With HSE06-D3//r2SCAN+rVV10, we obtain for acetylacetone (enol) adsorbed on α-cristobalite SiO2(101) with 4.9 Si-H per nm² (coverage 0.61 per nm², reacted: C5H9O2 (with H from the surface, on Si)) (remark: not checked against measurements; other products may be lower) a reactive chemisorption energy, gas-phase reference (negative = exothermic) of -1.59 eV.

Calculations on SiH2Cl2 adsorbed on the clean Re(0001) surface (coverage 0.95 per nm², reacted: split into SiH2Cl (on Re) and Cl (on Re), 1 Si-Cl bond opened) with r2SCAN+rVV10 (remark: this method missed its lab check; other products may be lower) yield a reactive chemisorption energy, gas-phase reference (negative = exothermic) of -3.23 eV.

With rev-vdW-DF2//r2SCAN+rVV10, we obtain for WCl5 adsorbed on bare GaN(10-10) (coverage 1.01 per nm², reacted: split into WCl4 (on Ga and N) and Cl (on Ga), 1 W-Cl bond opened) (remark: not checked against measurements; other products may be lower) a reactive chemisorption energy, gas-phase reference (negative = exothermic) of -4.09 eV.

With rev-vdW-DF2//r2SCAN+rVV10, we obtain for CF2 on the GaAs(100)-(2×2):As-S dimer surface (coverage 0.78 per nm², reacted: its C on 1 As and 1 S, inserted into a surface bond, and in the surface 1 As-S bond opened) (remark: not checked against measurements; other products may be lower) a reactive chemisorption energy, gas-phase reference (negative = exothermic) of -1.88 eV.

Calculations on CF2/InP(100)-(2×2), P dimers with one H apiece (coverage 0.72 per nm², reacted: its C on 2 P, inserted into a surface bond, and in the surface 1 P-P bond opened) with RPBE-D3//r2SCAN+rVV10 (remark: not checked against measurements; other products may be lower) yield a reactive chemisorption energy, gas-phase reference (negative = exothermic) of -1.90 eV.

With rev-vdW-DF2//r2SCAN+rVV10, we obtain for ZnEt2 adsorbed on bare tetragonal SrTiO3(001), TiO2-ended (coverage 0.83 per nm², reacted: split into ZnC2H5 (on O) and C2H5 (on Ti), 1 Zn-C bond opened) (remark: not checked against measurements; the real surface's reconstruction is left out; other products may be lower) a reactive chemisorption energy, gas-phase reference (negative = exothermic) of -1.23 eV.

Calculations on hexafluoroacetylacetone (enol) adsorbed on hydroxylated monoclinic HfO2(-111), with 2.3 terminal OH, 2.3 bridging OH and 2.3 H2O per nm² (coverage 0.76 per nm², reacted: split into C5HO2F6 (on Hf) and H (on O), 1 O-H bond opened) with rev-vdW-DF2//r2SCAN+rVV10 (remark: not checked against measurements; other products may be lower) yield a reactive chemisorption energy, gas-phase reference (negative = exothermic) of -1.30 eV.

With rev-vdW-DF2//r2SCAN+rVV10, we obtain for CoCp2 adsorbed on bare β-Ga2O3(010) (coverage 0.73 per nm², reacted: split into CoC5H5 (on O) and C5H5 (on Ga), 5 Co-C bonds opened) (remark: not checked against measurements; the surface is metastable, as it has a lower form; other products may be lower) a reactive chemisorption energy, gas-phase reference (negative = exothermic) of -1.90 eV.